First-principles data

According to r2SCAN meta-GGA, an O atom (of a hydroxyl; neighbours Ga at 1.94 Å (which has 5 O), Zn at 2.04 Å (6 O); H at 0.981 Å; 0.98 Å from the defect) at interstitial H (charge -1; as a hydroxyl; nearest metals Ga at 2.4 Å, Zn at 2.6 Å, In at 2.8 Å, Ga at 3.0 Å and Ga at 3.1 Å) in non-crystalline In–Ga–Zn oxide with [In]:[Ga]:[Zn] = 2:3:1 (remark: such values missed their lab check; a learned potential made the glass; metals trap two of the electrons, and in HSE06 such forms are almost never as stable as charge +1; includes a lasting rearrangement of the glass) has a C_Q(¹⁷O) of -5.48 MHz and a quadrupole asymmetry parameter η of 0.59.
At the LAK on r²SCAN geometries level, an O atom (bonded to 2 In and 1 Ga; 2.23 Å from the defect) at an O vacancy (charge +2; the missing O was bonded to 2 Ga; nearest metals Ga at 1.6 Å, Ga at 2.7 Å, Zn at 2.8 Å, Ga at 3.1 Å and In at 3.5 Å) in non-crystalline In–Ga–Zn oxide with [In]:[Ga]:[Zn] = 1:3:2 (remark: such values missed their lab check; a learned potential made the glass; includes a lasting rearrangement of the glass) shows a C_Q(¹⁷O) of 4.77 MHz.
According to r2SCAN meta-GGA, an O atom (bonded to 1 Ga and 2 Zn; 3.24 Å from the defect) at an O vacancy holding one H (charge -1; as H on metal; the missing O was bonded to 1 Ga and 2 Zn; nearest metals Zn at 1.3 Å, Zn at 2.0 Å, Ga at 2.7 Å, Ga at 3.2 Å and Ga at 3.4 Å) in Ga-Zn-O in the amorphous phase (Ga:Zn at. ratio 1:2) (remark: such values missed their lab check; a learned potential made the glass; metals trap two of the electrons, and in HSE06 such forms are almost never as stable as charge +1; the sign means little, as η is near 1) has a C_Q(¹⁷O) of 4.77 MHz and a quadrupole asymmetry parameter η of 0.95.
According to r2SCAN meta-GGA, an O atom (bonded to 2 In and 1 Ga; 3.74 Å from the defect) at interstitial H (charge +1; as a hydroxyl; nearest metals Ga at 2.4 Å, In at 2.6 Å, Ga at 2.7 Å, Ga at 2.7 Å and In at 3.2 Å) in non-crystalline In–Ga–Zn oxide with [In]:[Ga]:[Zn] = 3:2:1 (remark: such values missed their lab check; a learned potential made the glass) has a C_Q(¹⁷O) of 5.56 MHz and a quadrupole asymmetry parameter η of 0.51.
At the r2SCAN meta-GGA level, an O atom (bonded to 2 Ga and 1 Zn; 3.95 Å from the defect) at an O vacancy holding one H (charge +1; as H on metal; the missing O was bonded to 2 Ga and 1 Zn; nearest metals Ga at 1.7 Å, Zn at 2.1 Å, Ga at 2.4 Å, Zn at 3.5 Å and Zn at 3.6 Å) in non-crystalline In–Ga–Zn oxide with [In]:[Ga]:[Zn] = 1:1:2 (remark: such values missed their lab check; a learned potential made the glass) shows a C_Q(¹⁷O) of 5.73 MHz and a quadrupole asymmetry parameter η of 0.27.
At the HSE06 on r²SCAN geometries level, an O atom (bonded to 1 In and 3 Zn; 3.62 Å from the defect) at an O vacancy holding one H (charge -1; as H on metal; the missing O was bonded to 2 In and 2 Zn; nearest metals In at 1.9 Å, Zn at 2.1 Å, Zn at 2.1 Å, In at 2.2 Å and Zn at 3.5 Å) in In-Zn-O in the amorphous phase (In:Zn at. ratio 1:2) (remark: such values missed their lab check; a learned potential made the glass; it may ionize in a larger cell; metals trap two of the electrons, and in HSE06 such forms are almost never as stable as charge +1) shows a C_Q(¹⁷O) of 2.62 MHz.
According to LAK on r²SCAN geometries, an O atom (bonded to 2 In, 1 Ga and 1 Zn; 2.46 Å from the defect) at an O vacancy with one H 3.0 Å away (charge -1; as H on metal; the missing O was bonded to 1 Ga and 2 Zn; the metals nearest to the vacant site are Ga at 1.6 Å, Zn at 1.7 Å, Zn at 2.0 Å, Zn at 3.0 Å and Zn at 3.2 Å) in amorphous In-Ga-Zn oxide (In:Ga:Zn = 5:1:3) (remark: such values missed their lab check; a learned potential made the glass; it may ionize in a larger cell; metals trap two of the electrons, and in HSE06 such forms are almost never as stable as charge +1; the sign means little, as η is near 1) has a C_Q(¹⁷O) of -2.33 MHz.
According to r2SCAN meta-GGA, an O atom (neighbours Zn at 1.91 Å (which has 4 O), Zn at 1.96 Å (3 O), Zn at 2.03 Å (4 O), In at 2.16 Å (5 O); 2.51 Å from the defect) at an O vacancy (charge 0; the missing O was bonded to 1 In and 3 Zn; nearest metals Zn at 1.7 Å, Zn at 1.7 Å, Zn at 1.7 Å, In at 2.5 Å and In at 3.4 Å) in amorphous In-Zn oxide (In:Zn = 1:5) (remark: such values missed their lab check; a learned potential made the glass) has a C_Q(¹⁷O) of 2.01 MHz and a quadrupole asymmetry parameter η of 0.89.
At the r2SCAN meta-GGA level, an O atom (bonded to 3 Ga; 2.94 Å from the defect) at an O vacancy (charge 0; the missing O was bonded to 2 Ga and 1 Zn; nearest metals Ga at 1.4 Å, Ga at 1.6 Å, Zn at 2.3 Å, Ga at 2.8 Å and Ga at 3.2 Å) in Ga-Zn-O in the amorphous phase (Ga:Zn at. ratio 5:1) (remark: such values missed their lab check; a learned potential made the glass) shows a C_Q(¹⁷O) of 5.88 MHz and a quadrupole asymmetry parameter η of 0.31.
According to HSE06 on r²SCAN geometries, an O atom (bonded to 3 In and 1 Ga at 1.99 to 2.26 Å) (the higher in coupling of 2 such) in amorphous In-Ga oxide (In:Ga = 1:1) (defect-free, quenched sample 6) (remark: such values missed their lab check; a learned potential made the glass) has a C_Q(¹⁷O) of 1.51 MHz.
According to HSE06 on r²SCAN geometries, an O atom (bonded to 1 In, 1 Ga and 1 Zn at 1.85 to 2.06 Å) in amorphous In-Ga-Zn oxide (In:Ga:Zn = 2:1:2) (defect-free, quenched sample 5) (remark: such values missed their lab check; a learned potential made the glass) has a C_Q(¹⁷O) of 4.16 MHz.
According to LAK on r²SCAN geometries, an O atom (bonded to 3 Ga; 3.67 Å from the defect) at interstitial H (charge +1; as a hydroxyl; nearest metals In at 2.4 Å, In at 2.4 Å, In at 3.0 Å, Ga at 3.1 Å and Ga at 3.1 Å) in In-Ga-O in the amorphous phase (In:Ga at. ratio 2:1) (remark: such values missed their lab check; a learned potential made the glass) has a C_Q(¹⁷O) of 4.65 MHz.
According to r2SCAN meta-GGA, an O atom (bonded to 1 In and 2 Ga at 1.91 to 2.13 Å) in amorphous In-Ga oxide (In:Ga = 1:5) (defect-free, quenched sample 8) (remark: such values missed their lab check; a learned potential made the glass) has a C_Q(¹⁷O) of 6.76 MHz and a quadrupole asymmetry parameter η of 0.25.
According to HSE06 on r²SCAN geometries, an O atom (bonded to 1 In and 3 Zn; 3.02 Å from the defect) at an O vacancy (charge 0; the missing O was bonded to 1 In and 2 Zn; nearest metals Zn at 1.4 Å, Zn at 1.7 Å, In at 1.9 Å, Zn at 3.4 Å and Zn at 3.5 Å) in In-Zn-O in the amorphous phase (In:Zn at. ratio 1:1) (remark: such values missed their lab check; a learned potential made the glass) has a C_Q(¹⁷O) of -2.23 MHz.
According to HSE06 on r²SCAN geometries, an O atom (bonded to 4 Zn; 2.88 Å from the defect) at an O vacancy holding one H (charge -1; as H on metal; the missing O was bonded to 5 Zn; nearest metals Zn at 2.0 Å, Zn at 2.0 Å, Zn at 2.2 Å, Zn at 2.4 Å and Zn at 2.5 Å) in Ga-Zn-O in the amorphous phase (Ga:Zn at. ratio 1:5) (remark: such values missed their lab check; a learned potential made the glass; it may ionize in a larger cell; metals trap two of the electrons, and in HSE06 such forms are almost never as stable as charge +1) has a C_Q(¹⁷O) of -2.63 MHz.
At the r2SCAN meta-GGA level, an O atom (bonded to 2 Ga and 2 Zn; 1.78 Å from the defect) at an O vacancy with one H 4.0 Å away (charge -1; as H on metal; the missing O was bonded to 2 Ga and 2 Zn; the metals nearest to the vacant site are Ga at 1.3 Å, Zn at 1.8 Å, Zn at 2.0 Å, Zn at 3.1 Å and Ga at 3.6 Å) in amorphous In-Ga-Zn oxide (In:Ga:Zn = 1:3:6) (remark: such values missed their lab check; a learned potential made the glass; metals trap two of the electrons, and in HSE06 such forms are almost never as stable as charge +1; includes a lasting rearrangement of the glass) shows a C_Q(¹⁷O) of 2.67 MHz and a quadrupole asymmetry parameter η of 0.56.
At the HSE06 on r²SCAN geometries level, an O atom (neighbours Ga at 1.85 Å (which has 4 O), Ga at 1.88 Å (4 O), Ga at 1.89 Å (5 O); 3.83 Å from the defect) at an O vacancy (charge +2; the missing O was bonded to 1 In and 2 Ga; nearest metals Ga at 2.1 Å, In at 2.1 Å, Ga at 2.6 Å, Ga at 3.0 Å and In at 3.5 Å) in amorphous In-Ga-Zn oxide (In:Ga:Zn = 1:4:1) (remark: such values missed their lab check; a learned potential made the glass) shows a C_Q(¹⁷O) of 6.38 MHz and a quadrupole asymmetry parameter η of 0.08.
At the HSE06 on r²SCAN geometries level, an O atom (bonded to 3 Ga; 2.98 Å from the defect) at an O vacancy holding one H (charge -1; as H on metal; the missing O was bonded to 3 Ga; nearest metals Ga at 1.4 Å, Ga at 1.7 Å, Ga at 2.1 Å, Ga at 3.1 Å and Ga at 3.5 Å) in amorphous Ga2O3 (remark: such values missed their lab check; a learned potential made the glass; metals trap two of the electrons) shows a C_Q(¹⁷O) of 5.31 MHz.
At the HSE06 on r²SCAN geometries level, an O atom (bonded to 1 In and 2 Ga; 2.58 Å from the defect) at an O vacancy holding two H (charge 0; as two H on metals; the missing O was bonded to 2 In, 1 Ga and 1 Zn; nearest metals In at 2.0 Å, Ga at 2.3 Å, Zn at 2.6 Å, In at 2.6 Å and Zn at 3.5 Å) in InGaZnO4 (amorphous, low density, 4.75 g/cm³) (remark: such values missed their lab check; a learned potential made the glass; includes a lasting rearrangement of the glass) shows a C_Q(¹⁷O) of -5.67 MHz.
According to HSE06 on r²SCAN geometries, an O atom (bonded to 3 Ga; 2.82 Å from the defect) at interstitial H (charge -1; as H on metal; nearest metals Ga at 1.6 Å, Ga at 2.0 Å, Ga at 2.5 Å, Ga at 3.1 Å and Zn at 3.4 Å) in Ga-Zn-O in the amorphous phase (Ga:Zn at. ratio 2:1) (remark: such values missed their lab check; a learned potential made the glass; usually not the lowest form at this charge) has a C_Q(¹⁷O) of 3.68 MHz.
According to r2SCAN meta-GGA, an O atom (bonded to 1 In and 2 Ga at 1.83 to 2.09 Å) (the 2nd highest in coupling of 3 such) in In-Ga-O in the amorphous phase (In:Ga at. ratio 1:2) (sample 6, generated by quenching, no defect introduced) (remark: such values missed their lab check; a learned potential made the glass) has a C_Q(¹⁷O) of 5.50 MHz and a quadrupole asymmetry parameter η of 0.35.
At the HSE06 on r²SCAN geometries level, an O atom (bonded to 2 In and 1 Ga at 1.82 to 2.33 Å) in non-crystalline In–Ga–Zn oxide with [In]:[Ga]:[Zn] = 3:1:1 (sample 5, generated by quenching, no defect introduced) (remark: such values missed their lab check; a learned potential made the glass) shows a C_Q(¹⁷O) of 5.40 MHz.
According to LAK on r²SCAN geometries, an O atom (bonded to 1 In and 2 Ga; 2.53 Å from the defect) at an O vacancy holding two H (charge 0; as two H on metals; the missing O was bonded to 3 In and 1 Zn; nearest metals In at 2.0 Å, In at 2.1 Å, Zn at 2.5 Å, In at 2.6 Å and Zn at 3.2 Å) in amorphous In-Ga-Zn oxide (In:Ga:Zn = 2:1:3) (remark: such values missed their lab check; a learned potential made the glass) has a C_Q(¹⁷O) of 5.74 MHz.
According to r2SCAN meta-GGA, an O atom (of a hydroxyl; neighbours In at 2.21 Å (which has 5 O), In at 2.39 Å (5 O), In at 2.41 Å (5 O); H at 0.968 Å; 0.97 Å from the defect) at interstitial H (charge -1; as a hydroxyl; nearest metals In at 2.6 Å, In at 2.7 Å, In at 2.7 Å, In at 2.7 Å and In at 2.7 Å) in non-crystalline In–Ga–Zn oxide with [In]:[Ga]:[Zn] = 4:1:1 (remark: such values missed their lab check; a learned potential made the glass; the structure isn't a minimum in HSE06; it may ionize in a larger cell; metals trap two of the electrons, and in HSE06 such forms are almost never as stable as charge +1) has a C_Q(¹⁷O) of -6.82 MHz and a quadrupole asymmetry parameter η of 0.53.